DFT results

When the reaction N-H* + HfCl4 → N-HfCl3* + HCl at a full inhibitor layer of pivalic acid (bound by tBuCOOH + NH2* → C5H9O2* + NH3; 3.4 per nm²) on a-Si$_3$N$_4$ with an areal density of 4.3 per nm² for NH$_2$ and 4.3 per nm² for NH (1.16 nm² periodic slab, gas held at 10 Pa) is calculated with transition-state theory on r²SCAN+rVV10 (remark: not checked against measurements; from a constrained structure, not a true saddle; its edge-sharing tetrahedra may be unusually reactive; one patch of a glass that a learned potential made; the slab has a lower form; with estimated vibrations), the Arrhenius E$_a$ of the reaction from the adsorbed state at 250 °C is 3.37 eV, the base-10 logarithm of the Arrhenius A factor for reaction from the adsorbed precursor state in s⁻¹ at 250 °C is 10.8, the log10 of the rate constant from the adsorbed state in s⁻¹ at 250 °C is -21.7 and the log10 γ (γ = reaction probability per collision) at 250 °C is -35.6.
We ran transition-state theory on HSE06-D3(BJ)//r²SCAN+rVV10 on the reaction O-H* + Ru(EtCp)2 → O-Ru(EtCp)* + EtCpH (Ru(EtCp)2 = bis(ethylcyclopentadienyl)ruthenium) at a full inhibitor layer of acetic acid (bound by AcOH + OH* → C2H3O2* + H2O; 6.7 per nm²), less one molecule per cell, on amorphous HfO$_2$ film surface with an areal OH density of 6.7/nm² (1.19 nm² periodic slab, gas held at 10 Pa) (remark: not checked against measurements; a surface atom is drawn up, over an unknown barrier; an unconfirmed saddle; one patch of a glass that a learned potential made; with estimated vibrations) and found that its Arrhenius E$_a$ of the reaction from the adsorbed state at 250 °C is 2.86 eV, its log10 of the rate constant from the adsorbed state in s⁻¹ at 250 °C is -15.0 and its log10 γ (γ = reaction probability per collision) at 250 °C is -27.6.
We ran transition-state theory on optB88-vdW//r²SCAN+rVV10 on the reaction [C2H3O2]* + Ru(PhEt)(Et-chd) → [C2H3O2]Ru(PhEt)* + Et-chd (Ru(PhEt)(Et-chd) = (1-ethyl-1,4-cyclohexadiene)(ethylbenzene)ruthenium) at a full inhibitor layer of acetic acid (bound by AcOH → C2H3O2* + ½ H2; 7.6 per nm²) on Ru(0001) (clean surface) (1.57 nm² periodic slab, gas held at 10 Pa) (remark: not checked against measurements; a higher saddle may lie on the way; from a constrained structure, not a true saddle; with estimated vibrations) and found that its Arrhenius E$_a$ of the reaction from the adsorbed state at 250 °C is 3.16 eV, its log10 of the rate constant from the adsorbed state in s⁻¹ at 250 °C is -15.4 and its log10 γ (γ = reaction probability per collision) at 250 °C is -29.1.
When the reaction MoO2Cl* + H2 → MoHO2* + HCl on amorphous TiO$_2$ with 4.1 OH/nm², functionalized by O-H* + MoO$_2$Cl$_2$ → O-MoO$_2$Cl* + HCl (1.46 nm² periodic slab, gas held at 10 Pa) is calculated with transition-state theory on optB88-vdW//r²SCAN+rVV10 (remark: not checked against measurements; one patch of a glass that a learned potential made; the precursor's own reaction is doubtful), the Arrhenius E$_a$ of the reaction from the adsorbed state at 250 °C is 1.26 eV, the log10 of the rate constant from the adsorbed state in s⁻¹ at 250 °C is -2.9, the base-10 logarithm of the reverse rate coefficient in s⁻¹ at 250 °C is 7.3, the Arrhenius activation energy for desorption of the gaseous product at 250 °C is 0.39 eV, the log10 k$_{des}$ (k$_{des}$ in s⁻¹) for the gaseous product at 250 °C is 11.3 and the log10 γ (γ = reaction probability per collision) at 250 °C is -15.2.